Simulation summary

ZnSe1−xSx (x = 0.636) (F-43m), statistically disordered mixed crystal by r2SCAN -> E_f -0.93 eV per atom
rhombohedral antimony(III) iodide, Te substituting for I by r²SCAN+rVV10 with HSE06 band edges (remark: further charges may be stable) -> unpaired electron number in the q = +3 state 0.00, unpaired electron number in the q = 0 state 1, unpaired electron number in the q = -1 state 0.00
Sr2InTaO6 (C2/m), Sr vacancy by r²SCAN with HSE06 band edges (remark: further charges may be stable) -> unpaired electron number in the q = +2 state 0.00, unpaired electron number in the q = -1 state 1, unpaired electron number in the q = -2 state 0.00
Ce1 Cl2 Se2 (C2/m) by r²SCAN+rVV10 -> atomic volume 28.2 Å³/atom
As1 In4 P3 (P-43m), neutral P vacancy, phosphorus-rich environment by r²SCAN+rVV10 -> unrelaxed formation energy E_f 3.19 eV
Ba2 O7 Si2 Zn1 (C2/c), (110) facet, top layer O, then O and Si by r2SCAN -> displacement of surface oxygen atoms away from the middle of the slab -0.23 Å
Mn1 S5 Sr2 Zr1 (Cmc2_1), (130) facet, top layer 2 S, then S, from the bulk band edges by HSE06 -> IP 6.06 eV
P2Te2O9 (Cc), (010) surface, ending in O over Te by r2SCAN -> displacement of surface oxygen atoms away from the middle of the slab 0.12 Å